zinc-blende GaP, complex of a P vacancy defect and a substitutional Mg impurity at the Ga site (VP–MgGa), charge -3, spin 1/2, about Cs symmetry, nucleus: P with 4 Ga at 2.33 to 2.43 Å, 2.43 Å from the atom with the most spin, mean of 2 alike
functional: HSE06 hybrid DFT
remark: the isotropic part lacks core polarization
A_iso(³¹P): 64.2 MHz
³¹P dipolar HFC A_dip (A∥ = A_iso + 2A_dip): 7.39 MHz